First-principles data

Br₈CaFe₂Rb in No. 2 | r2SCAN+U+rVV10 | minimum Fe–Br interatomic distance: 2.31 Å | minimum Ca–Br interatomic distance: 2.81 Å | minimum Rb–Br interatomic distance: 3.50 Å
SrIrGa in P4/nmm | r2SCAN | number of 5d electrons per iridium atom in filled states: 8.2 | normalized first moment of the occupied Ir 5d projected density of states about E_F: -2.60 eV | number of 4s electrons per gallium atom in filled states: 1.4 | normalized first moment of the occupied Ga 4s projected density of states about E_F: -6.58 eV | number of 4p electrons per gallium atom in filled states: 2.6 | normalized first moment of the occupied Ga 4p projected density of states about E_F: -2.68 eV
MgO₁₀V₄ in No. 6 | r2SCAN+U | valence-band separation E_v1 − E_v2 within the VBM spin channel: 0.10 eV
HfNScZr₂ in No. 123 | r2SCAN | avg. Bader charge (Sc): 1.20 e | avg. Bader charge (Hf): 0.09 e | avg. Bader charge (Zr): 0.45 e | avg. Bader charge (N): -2.19 e
AlO₉Sr₃V₂ in No. 164 | r2SCAN+U | optical absorption per unit volume of a small spherical particle in water between 400 and 700 nm: 5.3 μm²/μm³ | optical absorption per unit volume of a small spherical particle in water between 700 and 1350 nm: 3.2 μm²/μm³
Cs₂MnS₄Sn in No. 70 | r2SCAN+rVV10 | CBM effective mass: 0.49 m_0
Rb2ThMo3O12 in C2/c | r2SCAN | elastic stiffness constant C44: 22.6 GPa | elastic stiffness constant C55: 16.4 GPa | elastic stiffness constant C66: 20.2 GPa | elastic stiffness constant C15: -7.9 GPa | elastic stiffness constant C25: -1.1 GPa | elastic stiffness constant C35: 2.0 GPa
Br₄MnRb in No. 15 | r2SCAN+U+rVV10 | minimum Mn–Br interatomic distance: 2.44 Å | minimum Rb–Br interatomic distance: 3.41 Å